Within r2SCAN+rVV10, KAu2Bi [P4/nmm] is found to have a magnetization M of 0.00 μB per atom.
La2Ru2I [P63/mmc] was studied in GGA-PBEsol, where its mass density equals 7.26 g/cc and its electronic DOS g(EF) equals 1.07 per eV per atom.
Na5Sn2 [R-3m] was studied in r²SCAN, where its average volume per atom equals 26.9 Å³ per atom.
Cu3Au-type La3In was studied in r²SCAN (remark: the magnetic order is undecided), where its largest local moment equals 0.21 Bohr magnetons, its μ0M equals 0.08 T, its modulus of the electron spin polarization P(EF) equals 16 % and its ferromagnetic stabilization energy relative to the lowest competing magnetic order equals 2 meV per magnetic atom.